Computed values

Calculations on tetragonal Sc<sub>2</sub>HfNbGe<sub>2</sub> (No. 115) with optB88-vdW yield a calculated band gap of 0.0 eV.
Calculations on AuCu2Zn (I4/mmm) with PBEsol yield a density of states N(E) averaged over approximately E<sub>F</sub> ± 0.4 eV of 0.295 states/eV per atom.
With r2SCAN, we obtain for a neutral S vacancy (site 3 of 3) in Ni2GaS3 (Cc) (36-atom cell) a density of states N(E) averaged over approximately E<sub>F</sub> ± 0.4 eV of 0.818 states/eV per atom.
With r2SCAN+D3(BJ), we obtain for a neutral astatine vacancy (1-fold site) in triclinic HfAt<sub>4</sub> (No. 2) (30-atom cell) an average outward displacement of the defect's nearest neighbors of 0.746 angstrom and a largest displacement of a host atom of 0.796 angstrom.
With r2SCAN, we obtain for Ba2Ru2AsPF2 (Imma) a cell volume per atom of 20 Å3/atom.
Calculations on monoclinic Rb<sub>5</sub>TlCl<sub>2</sub>Br<sub>4</sub> (No. 8) with HSE06 yield a ΔE<sub>f</sub> of -1.8 eV/atom.
Calculations on a neutral nickel-on-iridium antisite (8-fold site) in tetragonal Ir<sub>2</sub>PtNiAl<sub>4</sub> (No. 99) (32-atom cell) with PBEsol yield a density of states N(E) averaged over approximately E<sub>F</sub> ± 0.4 eV of 0.318 states/eV per atom.
With r2SCAN, we obtain for monoclinic YSc<sub>5</sub>Ni<sub>2</sub>Zn<sub>4</sub> (No. 12) a transverse elastic wave velocity in the polycrystal of 2.852 km/s and an elastic Debye temperature θ<sub>D</sub> of 360.9 K.
With r2SCAN, we obtain for germanium on the aluminum site (next to 2 Ir and 6 Rh) in monoclinic IrRh<sub>5</sub>Al<sub>6</sub> (No. 12) (1 in 18) a substitution energy of 2.1 eV.
Calculations on a sheet of HfSe3 (P21/m) (3 layers) with rVV10 yield a cleavage energy E<sub>cl</sub> of 0.4 J m⁻².
With PBEsol, we obtain for orthorhombic Ni<sub>3</sub>Cu<sub>2</sub>Ga (No. 65) a calculated band gap of 0.0 eV.
With r2SCAN+SOC, we obtain for niobium on the tungsten site (site 1 of 2) in hexagonal ordered W<sub>0.8</sub>Mo<sub>0.2</sub>C (No. 187) (1 in 16) a density of states N(E) averaged over approximately E<sub>F</sub> ± 0.4 eV of 0.190 states/eV per atom.
With GAM, we obtain for a tetragonal ScTi<sub>2</sub>PtN(100) slab (No. 140) (5.7 Å film) a density of states N(E) averaged over approximately E<sub>F</sub> ± 0.2 eV of 0.905 states/eV per atom.
Calculations on monoclinic In<sub>2</sub>Ga<sub>5</sub>Sb<sub>7</sub> (No. 8) with HSE06 yield a calculated largest energy gap near the Fermi level of 0.320 eV and a calculated energy gap between occupied and unoccupied states of 0.320 eV.
Calculations on cubic PuGe<sub>3</sub> (No. 221) with SevenNet-0 (machine-learned potential) (remark: not the ground state) yield a cell volume per atom of 18 Å3/atom.
With r2SCAN+rVV10, we obtain for a neutral nickel vacancy (8-fold site) in tetragonal Pt<sub>2</sub>Ni<sub>3</sub>Al<sub>5</sub> (No. 123) (40-atom cell) a density of states N(E) averaged over approximately E<sub>F</sub> ± 0.4 eV of 0.385 states/eV per atom.